{"formula": "VTaC2", "sg": "P4/mmm, #123", "case": "(110) surface plane, 10.9 Å thick", "xc": "DFT-PBEsol", "remark": "doubtful: it includes the strain energy of another functional's geometry", "surface energy [J/m2]": 1.69}
{"formula": "rutile TiO2", "sg": "P42/mnm", "case": "(110) surface, 6.4 Å film", "observed": "TiO2 (rutile, P42/mnm): mean surface energy 2.2 J/m² (anhydrous surface)", "xc": "DFT (LDA)", "surface energy [J/m2]": 0.65}
{"formula": "ordered In0.5Al0.5N", "sg": "P3m1, #156", "case": "(11-20) surface plane, 8.3 Å thick", "xc": "PBE+D3(BJ)", "remark": "doubtful: it includes the strain energy of another functional's geometry", "surface energy [J/m2]": 1.67}
{"formula": "ScGaN2", "sg": "R-3m", "case": "(10-10) surface, 4.5 Å film", "xc": "DFT (LDA)", "remark": "doubtful: it includes the strain energy of another functional's geometry", "surface energy [J/m2]": 2.62}
{"formula": "zinc germanium nitride", "sg": "R3m, #160", "case": "(11-20) surface plane, 4.8 Å thick", "xc": "PBE+D3", "remark": "doubtful: it includes the strain energy of another functional's geometry", "surface energy [J/m2]": 1.74}
{"formula": "W", "sg": "Im-3m", "case": "(111) surface, 5.5 Å film", "observed": "W (Im-3m): mean surface energy 2.8 J/m² (solid-vapor surface)", "xc": "SevenNet-l3i5 (machine-learned potential)", "surface energy [J/m2]": 5.72}
{"formula": "bismuth arsenide", "sg": "C2/m, #12", "case": "(100) surface plane, 7.2 Å thick", "xc": "DFT-PBEsol", "surface energy [J/m2]": 0.28}
{"formula": "thallium metavanadate", "sg": "Pbcm, #57", "case": "(010) surface plane, 21.9 Å thick", "xc": "DFT (r2SCAN)", "surface energy [J/m2]": 0.25}
{"formula": "Ga2GeTe", "sg": "R3m, #160", "case": "(11-20) surface plane, 6.2 Å thick", "xc": "r2SCAN+D3(BJ)", "remark": "doubtful: it includes the strain energy of another functional's geometry", "surface energy [J/m2]": 0.68}
{"formula": "manganese aluminum", "sg": "P4/mmm, #123", "case": "(110) surface plane, 7.7 Å thick", "xc": "DFT (LDA)", "remark": "doubtful: it includes the strain energy of another functional's geometry", "surface energy [J/m2]": 2.31}
{"formula": "ordered AlP0.5As0.25Sb0.25", "sg": "Cm, #8", "case": "(010) surface plane, 8.1 Å thick", "xc": "PET-OMat-S (machine-learned potential)", "surface energy [J/m2]": 0.64}
{"formula": "InScAl2O6", "sg": "P2_1/c, #14", "case": "(001) surface plane, 10.3 Å thick", "xc": "DFT-PBE", "surface energy [J/m2]": 0.95}
{"formula": "fcc indium", "case": "(110) surface plane, 6.8 Å thick", "observed": "In (I4/mmm): mean surface energy 0.63 J/m² (generally measured just below the melting point)", "xc": "DFT-PBE", "surface energy [J/m2]": 0.36}
{"formula": "TiGeO4", "sg": "P-421m", "case": "(001) surface, 17.6 Å film", "xc": "SevenNet-l3i5 (machine-learned potential)", "surface energy [J/m2]": 1.91}
{"formula": "zinc-blende aluminum arsenide", "case": "(110) surface plane, 14.2 Å thick", "xc": "PET-MAD-S 1.6+D3(BJ) (machine-learned potential)", "surface energy [J/m2]": 1.00}
{"formula": "NiSi2", "sg": "Fm-3m", "case": "(110) surface, 9.5 Å film", "xc": "DFT-PBE", "remark": "doubtful: it includes the strain energy of another functional's geometry", "surface energy [J/m2]": 1.17}
{"formula": "yttrium monophosphide", "sg": "Fm-3m, #225", "case": "(001) surface plane, 8.4 Å thick", "xc": "PET-OMat-S (machine-learned potential)", "surface energy [J/m2]": 0.74}
{"formula": "NiIn2", "sg": "I4/mcm, #140", "case": "(100) surface plane, 9.5 Å thick", "xc": "DFT-PBEsol", "surface energy [J/m2]": 1.00}
{"formula": "In3Sr", "sg": "P63/mmc", "case": "(0001) surface, 7.5 Å film", "xc": "DFT-PBEsol", "surface energy [J/m2]": 0.59}
{"formula": "ordered NiGe0.5Si0.5", "sg": "P2_1, #4", "case": "(100) surface plane, 9.1 Å thick", "xc": "DFT (r2SCAN)", "surface energy [J/m2]": 0.58}
{"formula": "CdZnSe2", "sg": "P3m1", "case": "(11-20) surface, 10.3 Å film", "xc": "Stillinger-Weber (force field)", "surface energy [J/m2]": 0.83}
{"formula": "ordered W0.5Mo0.5", "sg": "C2/m, #12", "case": "(100) surface plane, 8.9 Å thick", "xc": "MACE-MPA-0 (machine-learned potential)", "surface energy [J/m2]": 3.03}
{"formula": "MoP", "sg": "P63/mmc", "case": "(10-10) surface, 5.5 Å film", "xc": "DFT (LDA)", "surface energy [J/m2]": 1.93}
{"formula": "ordered ZnSe0.5Te0.5", "sg": "P3m1, #156", "case": "(11-20) surface plane, 8.3 Å thick", "xc": "DFT-PBEsol", "surface energy [J/m2]": 0.27}